Within r²SCAN+D3(BJ), AuGaSeTe (R3m) is found to have an enthalpy of formation of -0.13 eV/atom.
Sn2GeSiTe8 (Pmmm) was studied in DFT (r2SCAN), where its enthalpy of formation equals 0.19 eV/atom.
Pb7Sn5Si4 (P3m1) was studied in SCAN (remark: doubtful: it includes the strain energy of another functional's geometry), where its enthalpy of formation equals 0.29 eV/atom.
Within SevenNet-l3i5 (machine-learned potential), Al2YLuO6 (Pmma) (Pmma ordering, 33% unlike pairs) is found to have an enthalpy of formation of -3.30 eV/atom.
VHfN2 (P-3m1) was studied in AM05 (remark: doubtful: it includes the strain energy of another functional's geometry), where its enthalpy of formation equals -1.15 eV/atom.
Within PET-MAD-S 1.6 (machine-learned potential), Al2InSb3 (P3m1) is found to have an enthalpy of formation of -0.24 eV/atom.
Within PBE+D3(BJ), WSTe (R3m) is found to have an enthalpy of formation of -0.45 eV/atom.
Within DFT-PBE, HfSnO4 (I41md) is found to have an enthalpy of formation of -2.50 eV/atom.
ordered Cd0.2Hg0.8Te (I-4m2) was studied in DFT-PBEsol, where its enthalpy of formation equals -0.17 eV/atom.
Within vdW-DF-C09, ZrHfAl4C5 (R3m) (remark: doubtful: it includes the strain energy of another functional's geometry) is found to have an enthalpy of formation of -0.45 eV/atom.
Within DFT-PBE, SnPbY6 (P4/mmm) is found to have an enthalpy of formation of -0.35 eV/atom.
Nb3AsP2 (Imm2) was studied in DFT-PBE, where its enthalpy of formation equals -0.91 eV/atom.
Ga7PAs6 (R3) was studied in PET-MAD-S 1.6 (machine-learned potential), where its enthalpy of formation equals -0.45 eV/atom.
Within DFT (LDA), HfSi4CGe4 (R3m) is found to have an enthalpy of formation of 0.28 eV/atom.
Within DFT-PBE, In2NiCo3 (Amm2) (remark: doubtful: it includes the strain energy of another functional's geometry) is found to have an enthalpy of formation of 0.17 eV/atom.
Cd5HgS6 (Cm) was studied in PBE+D3(BJ) (remark: doubtful: it includes the strain energy of another functional's geometry), where its enthalpy of formation equals -0.62 eV/atom.
NbSSe (P-6m2) was studied in DFT (LDA) (remark: doubtful: it includes the strain energy of another functional's geometry), where its enthalpy of formation equals -1.06 eV/atom.
Within r²SCAN+rVV10, InScY2N4 (C2/m) (remark: doubtful: it includes the strain energy of another functional's geometry) is found to have an enthalpy of formation of -1.59 eV/atom.
Experiment gives CuS (covellite, P63/mmc) a formation enthalpy of -50.6 kJ/mol (298 K). CuS (P63mc) was studied in SevenNet-l3i5 (machine-learned potential), where its enthalpy of formation equals -0.19 eV/atom.
HgZnSSe (R3m) was studied in DFT-PBEsol, where its enthalpy of formation equals -0.41 eV/atom.
Within RPBE, PdCuSn2 (Pnnm) is found to have an enthalpy of formation of -0.25 eV/atom.
Within DFT-PBE, MgZnSSe (R3m) is found to have an enthalpy of formation of -1.05 eV/atom.
Within DFT (LDA), ordered W0.25Mo0.75S2 (P-6m2) (remark: doubtful: it includes the strain energy of another functional's geometry) is found to have an enthalpy of formation of -1.08 eV/atom.
TaZnSrO4 (I4mm) was studied in DFT (r2SCAN), where its enthalpy of formation equals -2.49 eV/atom.
Ti2SnBaO6 (Pmm2) was studied in DFT (r2SCAN) (remark: doubtful: it includes the strain energy of another functional's geometry), where its enthalpy of formation equals -2.94 eV/atom.
Within revPBE, Pt3RuGeSi3 (Pm) (remark: doubtful: it includes the strain energy of another functional's geometry) is found to have an enthalpy of formation of -0.56 eV/atom.
Within DFT-PBEsol, YZn4Al8 (I4/mmm) (remark: doubtful: it includes the strain energy of another functional's geometry) is found to have an enthalpy of formation of -0.09 eV/atom.
Within DFT (r2SCAN), SiGa (I-4m2) is found to have an enthalpy of formation of 0.37 eV/atom.
NbTaAs2O10 (Pm) was studied in DFT-PBEsol, where its enthalpy of formation equals -1.79 eV/atom.
Within DFT-PBE, GaRu2 (Cmmm) (remark: doubtful: it includes the strain energy of another functional's geometry) is found to have an enthalpy of formation of 0.16 eV/atom.
An atomically thin sheet of InBi2SbSe6 was studied in DFT-PBEsol, where its enthalpy of formation equals -0.35 eV/atom.
Within SevenNet-0 (machine-learned potential), FeSi-type RuGe is found to have an enthalpy of formation of -0.35 eV/atom.